According to DFT (PBE), AlZn₂V in P4/mmm, tetragonal (-1% biaxial strain in the (100) plane) has a near-Fermi-level density of states (DOS, window half-width ≈ 0.2 eV) of 0.344 states/eV per atom, an average band velocity magnitude at EF of 4.352 10⁵ m/s, a total energy per atom referenced to zero strain of 2.396 meV per atom and an average of the two in-plane principal stresses (tension taken as positive) of -2.499 GPa.

According to DFT (PBE), MnAuZn2 in P4/mmm has a near-Fermi-level density of states (DOS, window half-width ≈ 0.2 eV) of 0.441 states/eV per atom, an average band velocity magnitude at EF of 5.516 10⁵ m/s, a spin polarization near the Fermi level of -35.28 % and a max. atomic spin moment ms of 2.650 μB.

According to revPBE, RhTi in P6̄m2, hexagonal has a near-Fermi-level density of states (DOS, window half-width ≈ 0.2 eV) of 1.462 states/eV per atom and an average band velocity magnitude at EF of 2.659 10⁵ m/s.

At the DFT (PBEsol) level, bismuth nickelate in R3c, rhombohedral (+1.6% biaxial strain in the (0001) plane, other dimensions held) shows a near-Fermi-level density of states (DOS, window half-width ≈ 0.2 eV) of 0.514 states/eV per atom, a total energy per atom referenced to zero strain of 6.376 meV per atom and an average of the two in-plane principal stresses (tension taken as positive) of 5.958 GPa.

According to PW91, vanadium nitride in P6̄m2, hexagonal (on the lattice of TaN) (remark: doubtful) has a near-Fermi-level density of states (DOS, window half-width ≈ 0.2 eV) of 0.194 states/eV per atom.

According to DFT (PBEsol), CuMgO₂ in P6̄m2, hexagonal (+1% biaxial strain in the (0001) plane) has a near-Fermi-level density of states (DOS, window half-width ≈ 0.2 eV) of 0.450 states/eV per atom, an average band velocity magnitude at EF of 2.809 10⁵ m/s and a total energy per atom referenced to zero strain of 0.783 meV per atom.

According to DFT (LDA), Co₃Pt₃Nb₂ in P4̄m2, tetragonal has a near-Fermi-level density of states (DOS, window half-width ≈ 0.2 eV) of 0.624 states/eV per atom, a spin polarization near the Fermi level of -25.67 % and a max. atomic spin moment ms of 0.336 μB.

At the AM05 level, NbRh in Pmma (+4.5% shear strain between [010] and [100]) shows a near-Fermi-level density of states (DOS, window half-width ≈ 0.2 eV) of 1.014 states/eV per atom and an average band velocity magnitude at EF of 3.933 10⁵ m/s.

At the LAK level, CSi₂ in P3̄m1, trigonal shows a near-Fermi-level density of states (DOS, window half-width ≈ 0.2 eV) of 0.188 states/eV per atom.

At the r2SCAN+rVV10 level, ZnHgOSe in P3m1, trigonal shows a near-Fermi-level density of states (DOS, window half-width ≈ 0.2 eV) of 0.292 states/eV per atom and an average band velocity magnitude at EF of 2.790 10⁵ m/s.

At the DFT (LDA) level, germanium in Ia3̄, cubic (+3% biaxial strain in the (110) plane) shows a near-Fermi-level density of states (DOS, window half-width ≈ 0.2 eV) of 0.202 states/eV per atom.

At the DFT (PBEsol) level, Rh₃Ru in P6₃/mmc, hexagonal shows a near-Fermi-level density of states (DOS, window half-width ≈ 0.2 eV) of 1.462 states/eV per atom.

According to DFT (r2SCAN), ruthenium aluminide in P2₁3, cubic has a near-Fermi-level density of states (DOS, window half-width ≈ 0.2 eV) of 0.701 states/eV per atom.

According to DFT (LDA), Al₄GaNiMn₂ in Pmmm, orthorhombic has a near-Fermi-level density of states (DOS, window half-width ≈ 0.2 eV) of 0.462 states/eV per atom, a spin polarization near the Fermi level of -13.05 % and a max. atomic spin moment ms of 2.779 μB.

At the DFT (PBEsol) level, Pr2O3 in P-3m1 (-1% uniaxial strain along [0001]) shows a near-Fermi-level density of states (DOS, window half-width ≈ 0.2 eV) of 2.243 states/eV per atom, a spin polarization near the Fermi level of 100 %, a max. atomic spin moment ms of 1.858 μB, a total energy per atom referenced to zero strain of 0.461 meV per atom and a uniaxial stress (+ tensile, − compressive) of -1.045 GPa.

At the DFT (PBE) level, Al₂Li₃ in R3̄m, rhombohedral (+3% biaxial strain in the (0001) plane, other dimensions held) shows a near-Fermi-level density of states (DOS, window half-width ≈ 0.2 eV) of 0.208 states/eV per atom, a total energy per atom referenced to zero strain of 11.49 meV per atom and an average of the two in-plane principal stresses (tension taken as positive) of 3.491 GPa.

At the DFT (PBE) level, WGeSi in I4mm, tetragonal (+0.75% biaxial strain in the (001) plane) shows a near-Fermi-level density of states (DOS, window half-width ≈ 0.2 eV) of 0.168 states/eV per atom, an average band velocity magnitude at EF of 4.678 10⁵ m/s, a total energy per atom referenced to zero strain of 2.235 meV per atom and an average of the two in-plane principal stresses (tension taken as positive) of 3.199 GPa.

At the DFT (PBEsol) level, NbTi₆Sc in P6̄m2, hexagonal (+3% shear strain between [1-100] and [0001]) shows a near-Fermi-level density of states (DOS, window half-width ≈ 0.2 eV) of 1.124 states/eV per atom, a total energy per atom referenced to zero strain of 1.711 meV per atom and a stress in shear of 1.029 GPa.

At the DFT (PBE) level, VNb₂TaC₂ in Cm, monoclinic (+2.4% uniaxial strain along [100]) shows a near-Fermi-level density of states (DOS, window half-width ≈ 0.2 eV) of 0.409 states/eV per atom, a total energy per atom referenced to zero strain of 3.386 meV per atom and a uniaxial stress (+ tensile, − compressive) of 3.688 GPa.

According to PBE+D3(BJ), 2H-tantalum disulfide has a near-Fermi-level density of states (DOS, window half-width ≈ 0.2 eV) of 0.742 states/eV per atom.

According to DFT (LDA), NbTiSi₄ in F222, orthorhombic has a near-Fermi-level density of states (DOS, window half-width ≈ 0.2 eV) of 0.253 states/eV per atom.

At the rSCAN level, a sheet of RuPd4AlI2 (+3% biaxial strain in its plane) shows a near-Fermi-level density of states (DOS, window half-width ≈ 0.2 eV) of 0.855 states/eV per atom.

According to DFT (r2SCAN), hcp rhenium has a near-Fermi-level density of states (DOS, window half-width ≈ 0.2 eV) of 0.802 states/eV per atom, an average band velocity magnitude at EF of 5.713 10⁵ m/s and a melting point of 2685 K. Measurements on it find a melting point of 3180 °C (approximate).

According to DFT (PBEsol), GeSiCSn in Pmm2, orthorhombic (at 10 GPa) has a near-Fermi-level density of states (DOS, window half-width ≈ 0.2 eV) of 0.240 states/eV per atom and an average band velocity magnitude at EF of 8.843 10⁵ m/s.

According to rSCAN, a 2D form of niobium ditelluride (-1.2% biaxial strain in its plane) has a near-Fermi-level density of states (DOS, window half-width ≈ 0.2 eV) of 0.974 states/eV per atom, a total energy per atom referenced to zero strain of 4.242 meV per atom and an average in-plane stress σ2D (+ tensile, − compressive) of -1.126 N/m.

According to DFT (PBE), ordered W₀.₅Mo₀.₅C in P6₃/mmc, hexagonal has a near-Fermi-level density of states (DOS, window half-width ≈ 0.2 eV) of 0.283 states/eV per atom.

According to DFT (r2SCAN), GdBa in Pm3̄m, cubic (-1% biaxial strain in the (001) plane) (remark: doubtful) has a near-Fermi-level density of states (DOS, window half-width ≈ 0.2 eV) of 1.092 states/eV per atom and a spin polarization near the Fermi level of 8.31 %.

According to LDA (VWN), Pd₅PtSi₃ in Amm2, orthorhombic has a near-Fermi-level density of states (DOS, window half-width ≈ 0.2 eV) of 0.209 states/eV per atom.

At the SCAN level, titanium monosilicide in Cmmm, orthorhombic shows a near-Fermi-level density of states (DOS, window half-width ≈ 0.2 eV) of 0.508 states/eV per atom and an average band velocity magnitude at EF of 5.018 10⁵ m/s.

At the MS2 level, rock-salt lanthanum monosulfide shows a near-Fermi-level density of states (DOS, window half-width ≈ 0.2 eV) of 0.533 states/eV per atom, an average band velocity magnitude at EF of 7.491 10⁵ m/s, a Hill shear modulus of 42.02 GPa, a VRH Young's modulus of 108.5 GPa, a single-crystal elastic constant C11 of 210.8 GPa and a single-crystal elastic constant C12 of 24.41 GPa.

At the DFT (r2SCAN) level, HgPbSe₂ in R3̄m, rhombohedral (at 1 GPa) shows a near-Fermi-level density of states (DOS, window half-width ≈ 0.2 eV) of 0.139 states/eV per atom.

At the DFT (PBE) level, a 2D form of ReSSe shows a near-Fermi-level density of states (DOS, window half-width ≈ 0.2 eV) of 0.533 states/eV per atom.